Computed values

crystal, symmetry, system, functional, result
ordered Hf0.5Ti2.5Si2, "P4/m, #83", -, MS2, density of states within about 0.4 eV of the Fermi energy 0.731 states/eV per atom
C4MoTa4V, "P-1, #2", "neutral vacancy on the carbon sublattice (next to 1 Mo, 3 Ta and 2 V), 30-atom cell", HSE06, density of states within about 0.4 eV of the Fermi energy 0.319 states/eV per atom
AuSbSn, "R3, #146", -, PBEsol, density of states within about 0.4 eV of the Fermi energy 0.442 states/eV per atom
AlLa2Rh3, "R-3m, #166", -, r²SCAN, density of states within about 0.4 eV of the Fermi energy 0.410 states/eV per atom
Ta5Si3 (pentatantalum trisilicide), "Fmmm, #69", "tin atom occupying a silicon lattice site (site 1 of 3), 1 in 12", HSE12s, density of states within about 0.4 eV of the Fermi energy 0.294 states/eV per atom
As2MgNi4, "P42/mnm, #136", -, HSE06, density of states within about 0.4 eV of the Fermi energy 0.405 states/eV per atom
Ga4MnNi3Y2, "P-4m2, #115", -, LDA, density of states within about 0.4 eV of the Fermi energy 0.711 states/eV per atom; spin polarisation of the electronic states near the Fermi level -6.92 %; largest local magnetic moment (spin contribution) 3.388 μB
Ga2NiSc6, "P-62m, #189", -, r2SCAN+rVV10, density of states within about 0.4 eV of the Fermi energy 0.787 states/eV per atom; spin polarisation of the electronic states near the Fermi level 36.24 %; largest local magnetic moment (spin contribution) 0.377 μB